Calculated properties

| compound | symmetry | functional | remark | formation enthalpy [eV atom⁻¹] |
|---|---|---|---|---|
| ZrGa2F8 | C2/m | DFT (r2SCAN) | - | -3.18 |
| SrCuSF | P4/nmm | BLYP+D3(BJ) | - | -2.39 |
| Sn2GeSiO8 | I-4 | DFT (PBEsol) | - | -1.92 |
| SrY2Te4 | P2/m | WC | - | -1.55 |
| Nb7Si | I4/mmm | DFT (LDA) | - | -0.10 |
| Na2HgSnSe4 | I-42m | DFT (LDA) | - | -0.61 |
| Mg5Cu3 | Cmmm | DFT (r2SCAN) | - | -0.01 |
| TiNb3C3 | R3m | DFT (PBEsol) | - | -0.65 |
| Os4Rh5 | I4/mmm | DFT (r2SCAN) | - | 0.03 |
| Ag3AuIn8 | I4_122 | DFT (r2SCAN) | - | -0.08 |
| Ti5CuNi2 | P4/mmm | DFT (r2SCAN) | - | -0.12 |
| MgTaRu2 | Fm-3m | PET-OMat-S (machine-learned potential) | - | -0.32 |
| LaAuZn | Pnma | DFT (PBEsol) | - | -0.66 |
| YAgCuGa | F-43m | DFT (r2SCAN) | - | -0.31 |
| InB2Al4N7 | R3m | DFT (PBEsol) | - | -0.90 |
| Al5As4Sb | Imm2 | hybrid DFT (HSE06) | - | -0.55 |
| TiNiSi4 | F222 | vdW-DF | doubtful: it includes the strain energy of another functional's geometry | 0.03 |
| RbAlBiH | P3m1 | MACE-MPA-0 (machine-learned potential) | - | -0.26 |
| Mo3Co3Pt2 | Pmm2 | AM05 | doubtful: it includes the strain energy of another functional's geometry | 0.03 |
| V5Ta | P-62m | LAK | doubtful: it includes the strain energy of another functional's geometry | 0.32 |
| Mo4Ru5Al | P4/mmm | DFT (PBEsol) | - | -0.07 |
| La2Te2HF | P-6m2 | hybrid DFT (HSE06) | - | -2.22 |
| Pb2CdSnS4 | P4mm | DFT (PBEsol) | - | -0.49 |
| Ni3PtPd3Al | C2/c | DFT (r2SCAN) | doubtful | -0.26 |
| Sr3Hg2P4 | C2/m | PET-MAD-S 1.6 (machine-learned potential) | - | -0.85 |
| BeCdSe2 | I-42d | DFT (PBEsol) | - | -0.66 |
| NiPd5In4 | C2/m | DFT (PBEsol) | - | -0.27 |
| Cr2Ga | I4/mcm | WC | - | 0.23 |
| NbCo4Al | F-43m | hybrid DFT (HSE06) | - | 0.28 |
| ZrHfSnS6 | P3m1 | BEEF-vdW | - | -1.24 |
| Nb2NiAl3 | P6_3/mmc | DFT (PBEsol) | - | -0.52 |
| HfZrVSe6 | R3 | r2SCAN+D3(BJ) | - | -1.28 |